Calculated properties

| Formula | System | Method | Remark | Result |
|---|---|---|---|---|
| Si(111), with one H on each top Si atom | etch step (*Si)SiH2F + HF(g) + H2O(g) → *SiH + H2O(g) + SiH2F2(g) (HF breaking the last Si-Si back bond, with H2O as the proton's relay), 1.15 nm² cell | transition-state theory on HSE06-D3(BJ)//r²SCAN+rVV10 with a ωB97M-V cluster correction | r2SCAN+rVV10 missed its lab check on barriers | log10 of the rate constant of crossing the barrier in s⁻¹ (from the adsorbed state, 25 °C) -7.6; log10 of the rate constant of crossing the barrier in s⁻¹ (from the adsorbed state, 250 °C) -0.2; log10 of the rate constant of crossing the barrier in s⁻¹ (from the adsorbed state, 600 °C) 3.6 |
| clean (110) surface of InAs | reaction N (adatom) + As (top layer) → N (top layer) + As (adatom) (an adatom's exchange into the top layer), 1.57 nm² cell | transition-state theory on RPBE//r²SCAN+rVV10 | not checked against measurements | log10 of the rate constant of crossing the barrier in s⁻¹ (from an intermediate, 400 °C) 5.8; log10 of the rate constant of crossing the barrier in s⁻¹ (from an intermediate, 550 °C) 7.0; log10 of the rate constant of crossing the barrier in s⁻¹ (from an intermediate, 700 °C) 7.9 |
| β-Si<sub>3</sub>N<sub>4</sub>(0001) terminated with 6.0 NH<sub>2</sub> and 6.0 NH groups per nm² | reaction N-Hf(NMe2)3* + NH3 + NH3 → N-Hf(NH2)(NMe2)2* + HNMe2 + NH3 (co-reactant's ligand exchange; following N-H* + Hf(NMe2)4 → N-Hf(NMe2)3* + HNMe2; the grafted Hf is bonded to one NH and one NH2 of the surface), 1.50 nm² cell | transition-state theory on ωB97M-V//r²SCAN+rVV10 | r2SCAN+rVV10 missed its lab check on barriers; the products lie above the transition state | log10 of the rate constant of crossing the barrier in s⁻¹ (from the adsorbed state, 100 °C) -3.1; log10 of the rate constant of crossing the barrier in s⁻¹ (from the adsorbed state, 200 °C) 0.0; log10 of the rate constant of crossing the barrier in s⁻¹ (from the adsorbed state, 300 °C) 2.0; log10 of the rate constant of crossing the barrier in s⁻¹ (from the adsorbed state, 400 °C) 3.4 |
| otherwise clean Si(001)-(2×1) surface | reaction H* + H* → H2(g) (recombinative desorption) at the two atoms of one dimer (Si-H and C-H), 2.36 nm² cell | transition-state theory on r²SCAN+rVV10 | this method missed its lab check on barriers | log10 of the rate constant of crossing the barrier in s⁻¹ (400 °C) -6.4; log10 of the rate constant of crossing the barrier in s⁻¹ (600 °C) -1.8; log10 of the rate constant of crossing the barrier in s⁻¹ (800 °C) 1.1; log10 of the rate constant of crossing the barrier in s⁻¹ (1000 °C) 3.1 |
| α-cristobalite SiO<sub>2</sub>(101) with a surface NH<sub>2</sub> density of 4.9 nm⁻² | reaction N-H* + SiCl4 → N-SiCl3* + HCl (first ligand exchange), 1.63 nm² cell | transition-state theory on r²SCAN+rVV10 | this method missed its lab check on barriers; the surface is metastable, as it has a lower form | log10 of the rate constant of crossing the barrier in s⁻¹ (from the adsorbed state, 300 °C) 10.8; log10 of the rate constant of crossing the barrier in s⁻¹ (from the adsorbed state, 400 °C) 11.1 |
| bare Si(001)-2×1 surface with one Ge atom occupying the closest equivalent top-layer position that has no bond to the site | reaction Si2H6(g) → Si2H5* + H* (dissociative adsorption) at the two atoms of one dimer (bare Si and bare Si), 2.36 nm² cell | transition-state theory on r²SCAN+rVV10 | this method missed its lab check on barriers | log10 of the rate constant of crossing the barrier in s⁻¹ (from the adsorbed state, 800 °C) 10.7; log10 of the rate constant of crossing the barrier in s⁻¹ (from the adsorbed state, 1000 °C) 10.8 |
| clean antimony-terminated silicon (001) surface, 2×1 | reaction Sn (adatom) + Sb (top layer) → Sn (top layer) + Sb (adatom) (an adatom's exchange into the top layer), 2.36 nm² cell | transition-state theory on r²SCAN+rVV10 | not checked against measurements; a spin crossing wasn't calculated; the path was followed in a higher electronic state | log10 of the rate constant of crossing the barrier in s⁻¹ (400 °C) 4.4; log10 of the rate constant of crossing the barrier in s⁻¹ (600 °C) 6.2; log10 of the rate constant of crossing the barrier in s⁻¹ (800 °C) 7.4; log10 of the rate constant of crossing the barrier in s⁻¹ (1000 °C) 8.2 |
| otherwise H-covered Si0.75Ge0.25(001)-2×1, strained to the lattice of Si (−1.0%) | reaction SiH2Cl2(g) → SiH2Cl* + Cl* (dissociative adsorption; SiH2Cl goes to the Ge atom and Cl to the Si atom) at the two atoms of one dimer (bare Si and bare Ge), 2.36 nm² cell | transition-state theory on ωB97M-V//r²SCAN+rVV10 | r2SCAN+rVV10 missed its lab check on barriers; a barrierless path may exist; one random arrangement of the alloy | log10 of the rate constant of crossing the barrier in s⁻¹ (from the adsorbed state, 800 °C) 10.7; log10 of the rate constant of crossing the barrier in s⁻¹ (from the adsorbed state, 1000 °C) 10.8 |
| fluorinated wurtzite ZnO(10-10), with 11.9 F per nm² | ligand transfer F* + Al(CH3)3 → CH3* + AlF(CH3)2, which hands CH3 to a top Zn atom (originally bonded to 4 F and 1 O), 1.34 nm² cell | transition-state theory on r²SCAN+rVV10 | this method missed its lab check on barriers; a higher saddle may lie on the way; a lower path may exist; the products lie above the transition state; the saddle may be that of another motion; the surface is metastable, as it has a lower form | log10 of the rate constant of crossing the barrier in s⁻¹ (from the adsorbed state, 150 °C) 12.0 |
| Ge(100)-(2×1), with one Cl on each dimer atom | etch step (*Ge)2GeCl2 + Cl(g) → (*Ge)GeCl3 + *Ge• (Cl• breaking the Ge-Ge back bond; once the site has reacted with 1 Cl2), 1.28 nm² cell | transition-state theory on HSE06-D3(BJ)//r²SCAN+rVV10 | this method missed its lab check on barriers; includes the strain of a crowded layer; semilocal DFT tends to lower or remove radicals' barriers; the path was followed in a higher electronic state | log10 of the rate constant of crossing the barrier in s⁻¹ (from the adsorbed state, 25 °C) 8.5; log10 of the rate constant of crossing the barrier in s⁻¹ (from the adsorbed state, 250 °C) 9.8; log10 of the rate constant of crossing the barrier in s⁻¹ (from the adsorbed state, 600 °C) 10.6 |
| otherwise H-covered Si(001)-2×1, with one P atom just under the site | reaction Cl* + H* → HCl(g) (recombinative desorption) at neighbouring atoms of two dimers in one row (Si-Cl and Si-H), 2.36 nm² cell | transition-state theory on rev-vdW-DF2//r²SCAN+rVV10 | r2SCAN+rVV10 missed its lab check on barriers; the products lie above the transition state | log10 of the rate constant of crossing the barrier in s⁻¹ (400 °C) -0.1; log10 of the rate constant of crossing the barrier in s⁻¹ (600 °C) 3.0; log10 of the rate constant of crossing the barrier in s⁻¹ (800 °C) 5.0; log10 of the rate constant of crossing the barrier in s⁻¹ (1000 °C) 6.3 |
| OH-terminated amorphous InGaZnO<sub>4</sub> (6.9 OH nm⁻²) | reaction O-GaCl2* + H2O → O-GaCl(OH)* + HCl (co-reactant's ligand exchange; following O-H* + GaCl3 → O-GaCl2* + HCl; the grafted Ga is bonded to one O and one OH of the surface), 1.16 nm² cell | transition-state theory on r²SCAN+rVV10 | this method missed its lab check on barriers; one patch of a glass that a learned potential made; the barrier may be largely the molecule's release from another site; the products lie above the transition state | log10 of the rate constant of crossing the barrier in s⁻¹ (from the adsorbed state, 400 °C) 5.4 |